Computed values

- Sc5Pt9Si7 (P-6, #174): DFT-r2SCAN optical reflectivity R at 450 nm 49 %, optical reflectivity R at 550 nm 51 %, optical reflectivity R at 633 nm 52 %, optical reflectivity R at 650 nm 52 %